formula & case & functional & remark & change in the vacuum level from the unmodified surface, with potentials aligned deep in the slab [eV] \\
\hline
initially bare monoclinic HfO2(-111), after replacing 1.5 O per nm² by 2 Br each & 1.31 nm² cell & HSE06//r2SCAN+rVV10 & - & 0.71 \\
O/ML-MoS$_{2}$ at 8.6 O per nm² & 1.40 nm² cell & HSE06//r2SCAN+rVV10 & a rebuilt layer, which a real surface needn't reach & 1.31 \\
a rearranged form of bare β-Ga2O3(010), after adsorbing 10.2 HF per nm² & 1.37 nm² cell & rev-vdW-DF2//r2SCAN+rVV10 & a rebuilt layer, which a real surface needn't reach & -0.36 \\
a rearranged form of amorphous SiO2 with free OH, after adsorbing 2.8 HF per nm² & 1.45 nm² cell & RPBE//r2SCAN+rVV10 & a rebuilt layer, which a real surface needn't reach; one patch of a glass that a learned potential made & 0.31 \\
a rearranged form of amorphous Al2O3 with F, after adsorbing 7.2 HF per nm² & 1.11 nm² cell & RPBE//r2SCAN+rVV10 & a rebuilt layer, which a real surface needn't reach; one patch of a glass that a learned potential made & -0.16 \\
mixed H/F-terminated Si(100)-(2×1), made from the one-H-per-dimer-atom surface by replacing 6.8 H per nm² with F & 1.18 nm² cell & HSE06//r2SCAN+rVV10 & r2SCAN+rVV10 missed its lab check on level shifts & 1.73 \\
reconstructed, F-bearing fluorinated wurtzite ZnO(10$\bar{1}$0) after substitution of F for O (2.2 O sites per nm², 2 F per site) & 1.34 nm² cell & RPBE//r2SCAN+rVV10 & a rebuilt layer, which a real surface needn't reach & 0.12 \\
initially bare (10$\bar{1}$0) surface of AlN after replacing 2.2 N per nm² with 3 F each & 0.93 nm² cell & rev-vdW-DF2//r2SCAN+rVV10 & - & 2.31 \\
initially bare Si0.5Ge0.5(100), with buckled dimers (p(2×2)), after adsorbing 6.5 Br per nm² & 1.23 nm² cell & rev-vdW-DF2//r2SCAN+rVV10 & one random arrangement of the alloy; r2SCAN+rVV10 missed its lab check on level shifts & 0.78 \\
originally adsorbate-free Ge(100) with buckled dimer rows in p(2×2) order, with 4.7 Cl nm⁻² added by adsorption & 1.28 nm² cell & r2SCAN+rVV10 & this method missed its lab check on level shifts & 1.17 \\
initially clean bixbyite In$_{2}$O$_{3}$(111) with 3.4 O atoms per nm² each replaced by 2 Cl & 1.78 nm² cell & RPBE//r2SCAN+rVV10 & a rebuilt layer, which a real surface needn't reach & 0.76 \\
restructured amorphous Si$_{3}$N$_{4}$ surface bearing NH$_{2}$ and NH following uptake of 6.9 HCl per nm² & 1.16 nm² cell & rev-vdW-DF2//r2SCAN+rVV10 & a rebuilt layer, which a real surface needn't reach; one patch of a glass that a learned potential made & 0.72 \\
4H-SiC(0001), with one H on each top Si atom, after adsorbing 12.2 O per nm² & 0.98 nm² cell & rev-vdW-DF2//r2SCAN+rVV10 & a rebuilt layer, which a real surface needn't reach; on the hexagonally stacked one of this polytype's two terraces; r2SCAN+rVV10 missed its lab check on level shifts & -2.18 \\
hydroxylated monoclinic ZrO2(-111), with 4.5 bridging OH per nm², after replacing 0.8 OH per nm² by Br & 1.33 nm² cell & RPBE//r2SCAN+rVV10 & - & 0.39 \\
GaN(0001) with every outermost Ga singly capped (NH$_{2}$:NH$_{3}$ = 3:1), following NH$_{2}$ → F ligand exchange at 2.9 nm⁻² & 1.05 nm² cell & HSE06//r2SCAN+rVV10 & the polar slab has an unscreened field & 0.50 \\
H-covered amorphous InGaZnO$_{4}$ (6.9 H/nm², initially bare) & 1.16 nm² cell & rev-vdW-DF2//r2SCAN+rVV10 & a rebuilt layer, which a real surface needn't reach; one patch of a glass that a learned potential made & -0.56 \\
a rearranged form of hydroxylated hexagonal La2O3(0001), with OH, after adsorbing 5.0 HCl per nm² & 1.20 nm² cell & rev-vdW-DF2//r2SCAN+rVV10 & a rebuilt layer, which a real surface needn't reach & 2.96 \\
initially bare anatase TiO2(101), after replacing 2.6 O per nm² by 2 F each & 1.16 nm² cell & HSE06//r2SCAN+rVV10 & - & 1.12 \\